First-principles data

At the rev-vdW-DF2 level, the reaction Ir(CH2CHCHCH2)(Cp)* → Ir(CH2CHCCH2)(Cp)* + H* on Ir(111) precovered with 1.9 (Cp) per nm² (1.61 nm² cell) (remark: this method missed its lab check on clean surfaces' barriers; the layer has a lower arrangement that the search missed; it binds differently on the clean surface) shows a coverage-induced shift of the transition-state energy from its clean-surface value, both relative to the gas phase of 0.16 eV.
At the rev-vdW-DF2 level, the decomposition of surface-bound HCHO to surface-bound HCO and H on Mo(110) with 10.7 coadsorbed F atoms per nm² (lateral cell area: 1.12 nm²) (remark: this method missed its lab check on clean surfaces' barriers; the layer has a lower arrangement that the search missed; the layer rearranges into a higher form than its reference, and a lower one may exist) shows a coverage-induced shift of the transition-state energy from its clean-surface value, both relative to the gas phase of 0.36 eV.
According to r²SCAN+rVV10//rev-vdW-DF2, the reaction Al(CH3)3* → Al(CH3)2* + CH3* on Al-terminated θ-CuAl2(001) precovered with 1.1 iPr-amd per nm² (1.83 nm² cell, iPr-amd: N,N'-diisopropylacetamidinate) (remark: the same calculation in rev-vdW-DF2 missed its lab check on clean surfaces' barriers; the clean surface's cell may differ in width) has a coverage-induced shift of the transition-state energy from its clean-surface value, both relative to the gas phase of 0.23 eV.
According to rev-vdW-DF2, CH₃OH* → CH₂OH* + H*, Ru(101̄5), 2.4 Me-amd nm⁻² precoverage (1.69 nm² cell, Me-amd: N,N'-dimethylacetamidinate) (remark: this method missed its lab check on clean surfaces' barriers; the clean surface's cell may differ in width) has a coverage-induced shift of the transition-state energy from its clean-surface value, both relative to the gas phase of 0.53 eV.
At the r²SCAN+rVV10//rev-vdW-DF2 level, the surface reaction TaI₅_ad → TaI₄_ad + I_ad on Si-terminated TaSi₂(101̄2) in the presence of 7.9 coadsorbed Cl per nm² (lateral cell area: 1.53 nm²) (remark: the same calculation in rev-vdW-DF2 missed its lab check on clean surfaces' barriers; the surface itself rearranges; counts from the reactant's rearranged layer; the top may be too high, as its layer is in a higher form than the reactant's; may include a further rebuilding of the surface; the clean surface was searched harder than the layer; only an estimate, as no saddle converged; it binds differently on the clean surface; the clean surface's value is doubtful) shows a coverage-induced shift of the transition-state energy from its clean-surface value, both relative to the gas phase of 3.02 eV.
At the optB88-vdW//rev-vdW-DF2 level, the reaction AlH3(N(CH3)3)* → AlH3* + N(CH3)3* on Al-terminated RuAl(100) precovered with 1.9 chd per nm² (1.61 nm² cell, chd: 1,3-cyclohexadiene) (remark: the same calculation in rev-vdW-DF2 missed its lab check on clean surfaces' barriers; only an estimate, as no saddle converged; the clean surface's cell may differ in width) shows a coverage-induced shift of the transition-state energy from its clean-surface value, both relative to the gas phase of 0.02 eV.
At the optB88-vdW//rev-vdW-DF2 level, the reaction Rh(acac)(cod)* → Rh(cyclo[CH2CH2CHCHCH2CHCHCH])(acac)* + H* on Rh(211) precovered with 7.9 O per nm² (1.78 nm² cell, acac: acetylacetonate, cod: 1,5-cyclooctadiene) (remark: the same calculation in rev-vdW-DF2 missed its lab check on clean surfaces' barriers; the barrier may be too high, as the path starts above the reactants' lowest state; the surface itself rearranges; the clean surface was searched harder than the layer; it binds differently on the clean surface) shows a coverage-induced shift of the transition-state energy from its clean-surface value, both relative to the gas phase of 2.12 eV.
At the rev-vdW-DF2 level, SiH₃CH₃* → SiH₂CH₃* + H* on Ru/Si-terminated CsCl-type RuSi(110) with 14.4 Si/nm² preadsorbed (lateral cell area: 0.97 nm²) (remark: this method missed its lab check on clean surfaces' barriers; it binds differently on the clean surface) shows a coverage-induced shift of the transition-state energy from its clean-surface value, both relative to the gas phase of 1.77 eV.
At the RPBE//rev-vdW-DF2 level, the surface reaction SiHCl₃_ad → SiCl₃_ad + H_ad on Si-terminated NbSi₂(101̄2) in the presence of 6.5 coadsorbed Br per nm² (lateral cell area: 1.53 nm²) (remark: the barrier may be too high, as the path starts above the reactants' lowest state; the surface itself rearranges; the layer rearranges into a higher form than its reference, and a lower one may exist; the clean surface's value is doubtful) shows a coverage-induced shift of the transition-state energy from its clean-surface value, both relative to the gas phase of 1.95 eV.
At the rev-vdW-DF2 level, Ni(iPr-amd)2* → Ni(CH₃CH(CH₃)NC(CH₃)NC(CH₃)CH₃)(iPr-amd)* + H* on Al/Ni-terminated NiAl(110) precovered with 1.8 CH₃CH(CH₂)CH₃ per nm² (1.64 nm² cell, iPr-amd: N,N'-diisopropylacetamidinate) (remark: this method missed its lab check on clean surfaces' barriers; the clean surface was searched harder than the layer; it binds differently on the clean surface) shows a coverage-induced shift of the transition-state energy from its clean-surface value, both relative to the gas phase of 0.38 eV.
At the r²SCAN+rVV10//rev-vdW-DF2 level, the reaction Ni(iPr-dad)2* → Ni(iPr-dad)* + iPr-dad* on Ni/Si-terminated NiSi(111) precovered with 0.6 iPr-dad per nm² (1.54 nm² cell, iPr-dad: 1,4-diisopropyl-1,4-diazabutadiene) (remark: the same calculation in rev-vdW-DF2 missed its lab check on clean surfaces' barriers; the layer rearranges into a higher form than its reference, and a lower one may exist; the clean surface's value is doubtful; DFT didn't follow the whole path; it binds differently on the clean surface) shows a coverage-induced shift of the transition-state energy from its clean-surface value, both relative to the gas phase of 0.99 eV.
According to optB88-vdW//rev-vdW-DF2, the reaction TiCpCl3* → Ti(cyclo[CCHCHCHCH])Cl3* + H* on Al-terminated Al3Ti(110) precovered with 2.9 CH3CH(CH2)CH3 per nm² (lateral cell area: 1.4 nm²) (remark: the same calculation in rev-vdW-DF2 missed its lab check on clean surfaces' barriers; the layer rearranges into a higher form than its reference, and a lower one may exist; the search may have missed a lower arrangement of the layer) has a coverage-induced shift of the transition-state energy from its clean-surface value, both relative to the gas phase of 0.05 eV.
According to r²SCAN+rVV10//rev-vdW-DF2, the surface reaction SiH₃CH₃(a) → SiH₂CH₃(a) + H(a) on the Si termination of Mo₃Si(110) in the presence of 17.7 preadsorbed Si atoms per nm² (lateral cell area: 1.35 nm²) (remark: the same calculation in rev-vdW-DF2 missed its lab check on clean surfaces' barriers; the search may have missed a lower arrangement of the layer; it binds differently on the clean surface) has a coverage-induced shift of the transition-state energy from its clean-surface value, both relative to the gas phase of 1.58 eV.
According to r²SCAN+rVV10//rev-vdW-DF2, the reaction SiH3CH3* → SiH2CH3* + H* on Si-terminated tetragonal WSi2(112) precovered with 6.4 Br per nm² (1.24 nm² cell) (remark: the same calculation in rev-vdW-DF2 missed its lab check on clean surfaces' barriers; the layer has a lower arrangement that the search missed; the surface itself rearranges; it binds differently on the clean surface) has a coverage-induced shift of the transition-state energy from its clean-surface value, both relative to the gas phase of 0.42 eV.
According to r²SCAN+rVV10//rev-vdW-DF2, the reaction TiCpCl3* → TiCpCl2* + Cl* on Si-terminated C54-TiSi2(111) precovered with 3.3 (Cp) per nm² (lateral cell area: 1.82 nm²) (remark: the same calculation in rev-vdW-DF2 missed its lab check on clean surfaces' barriers; only an estimate, as no saddle converged; the clean surface's cell may differ in width; it binds differently on the clean surface) has a coverage-induced shift of the transition-state energy from its clean-surface value, both relative to the gas phase of 0.50 eV.
According to optB88-vdW//rev-vdW-DF2, the reaction Al(C2H5)3* → Al(C2H5)2* + C2H5* on Al-terminated γ-TiAl(110) precovered with 6.6 I per nm² (lateral cell area: 1.37 nm²) (remark: the same calculation in rev-vdW-DF2 missed its lab check on clean surfaces' barriers; the surface itself rearranges; may include a further rebuilding of the surface; only an estimate, as no saddle converged; it binds differently on the clean surface) has a coverage-induced shift of the transition-state energy from its clean-surface value, both relative to the gas phase of 1.66 eV.
At the rev-vdW-DF2 level, the reaction Co(acac)3* → Co(acac)2* + acac* on Si-terminated CoSi2(111) precovered with 6.1 H per nm² (1.49 nm² cell, acac: acetylacetonate) (remark: this method missed its lab check on clean surfaces' barriers; DFT didn't follow the whole path; the clean surface's value is doubtful) shows a coverage-induced shift of the transition-state energy from its clean-surface value, both relative to the gas phase of 0.41 eV.
According to rev-vdW-DF2, the reaction AlCl* → Al* + Cl* on Al/Rh-terminated RhAl(110) precovered with 5.9 Cl per nm² (lateral cell area: 1.01 nm²) (remark: this method missed its lab check on clean surfaces' barriers; only an estimate, as no saddle converged) has a coverage-induced shift of the transition-state energy from its clean-surface value, both relative to the gas phase of 1.05 eV.
At the rev-vdW-DF2 level, decomposition of Si₂Cl₆* to SiCl₂SiCl₃* + Cl* on Co/Si-terminated CoSi(100) preloaded with 1.9 (Cp)/nm² (lateral cell area: 1.56 nm²) (remark: this method missed its lab check on clean surfaces' barriers; the clean surface's value is doubtful; the clean surface's cell may differ in width) shows a coverage-induced shift of the transition-state energy from its clean-surface value, both relative to the gas phase of -0.22 eV.
According to rev-vdW-DF2, dissociation of adsorbed TaF₅ into TaF₄* and F* on Al-terminated Al₃Ta(110) bearing 7.2 CH₃ per nm² (lateral cell area: 1.4 nm²) (remark: this method missed its lab check on clean surfaces' barriers; the layer has a lower arrangement that the search missed; the saddle has no imaginary mode on a rigid slab; the layer rearranges into a lower form than its reference) has a coverage-induced shift of the transition-state energy from its clean-surface value, both relative to the gas phase of 1.85 eV.
According to RPBE//rev-vdW-DF2, SiH₄* → SiH₃* + H* on the Si-terminated tetragonal MoSi₂(112) surface with 9.7 CO/nm² preadsorbed (lateral cell area: 1.24 nm²) (remark: the layer has a lower arrangement that the search missed; the surface itself rearranges; may include a further rebuilding of the surface; it binds differently on the clean surface; the top lies below the separated reactants or products) has a coverage-induced shift of the transition-state energy from its clean-surface value, both relative to the gas phase of 0.98 eV.
At the rev-vdW-DF2 level, the reaction SiH2I2* → SiH2I* + I* on Si-terminated PtSi(011) (axes b < a < c) precovered with 4.4 PF3 per nm² (lateral cell area: 1.58 nm²) (remark: this method missed its lab check on clean surfaces' barriers; the layer has a lower arrangement that the search missed; the surface itself rearranges; the layer rearranges into a higher form than its reference, and a lower one may exist; the search may have missed a lower arrangement of the layer; it binds differently on the clean surface) shows a coverage-induced shift of the transition-state energy from its clean-surface value, both relative to the gas phase of 0.61 eV.